Nb5CrMn4 in P4/mmm, (001) in-plane biaxial strain of -1.5% by DFT (r2SCAN) (remark: doubtful: the run may have ended in a false, metastable or unconverged electronic or spin state) -> net magnetic moment 0.00 μB/atom
SrPb2Te3 in P-3m1, on the lattice of SrSn2Te3 by DFT (PBEsol) -> elastic Debye temperature 192.0 K